Computed values

compound & space group & system & functional & remark & result \\
\hline
MgHg2S3 & Cmc21 & (110) surface, ending in MgHgS2 over MgHgS2, from the bulk band edges & hybrid DFT (HSE06) & - & ionization energy 6.42 eV \\
Ag3MnSc3S8 & R-3m & (0001) surface, ending in half a plane of Ag over 4 S, from the bulk band edges & DFT (r2SCAN) & - & ionization energy 4.53 eV \\
Lu2RuSnO7 & Fd-3m, no. 227 & substitutionally disordered alloy & DFT (r2SCAN) & - & mixing energy 8.2 meV/atom; interaction parameter 0.180 eV per shared site; net spin moment 0.00 μB/atom; density 8.60 g/cm³; volume above Vegard's law 0.0 % \\
tetragonal SnMg2SiP4 & I-4, no. 82 & Al_Sn defect & hybrid DFT (HSE06) & further charges may be stable & transition level above valence band (0/-1) 0.19 eV; transition level below conduction band (0/-1) 2.16 eV \\